Computed values

crystal  symmetry  system  method  ²⁵Mg NQCC [MHz]  EFG asymmetry parameter η  spin density integrated over the atom's Voronoi cell [electrons]
MgO  Fm-3m  Na on Mg's site next to Ti on Mg's site, charge 0, spin 1/2, about Cs symmetry, nucleus: Mg with 6 O at 2.08 to 2.13 Å, 2.98 Å from the atom with the most spin, mean of 2 alike  HSE06  -1.69  0.47  0.002